First-principles data

We ran HSE06 on VOF2 in P1 and found that its computed band gap is 2.47 eV.
We ran r2SCAN on Rh$_{3}$Ge$_{2}$ in P$\bar{3}$m1 and found that its electrons per atom (filled shells, Rh 4d) is 8.4, its band centre from the Fermi level (filled shells, Rh 4d) is -2.77 eV, its electrons per atom (filled shells, Ge 4s) is 1.3, its band centre from the Fermi level (filled shells, Ge 4s) is -9.77 eV, its electrons per atom (filled shells, Ge 4p) is 2.6 and its band centre from the Fermi level (filled shells, Ge 4p) is -4.47 eV.
We ran r2SCAN on Ru$_{2}$TaSi in I4/mmm and found that its field gradient Vzz (Ru) is 3.12 ×10²¹ V/m², its field gradient's asymmetry (Ru) is 0.00, its quadrupole coupling size (Ru) is 34.7 MHz, its highest NQR line (Ru) is 10.4 MHz, its field gradient Vzz (Ta) is -1.45 ×10²¹ V/m² and its field gradient's asymmetry (Ta) is 0.00.
We ran r2SCAN on KNaZnH$_{4}$ in P2$_{1}$/m and found that its energy of formation is -0.28 eV per atom.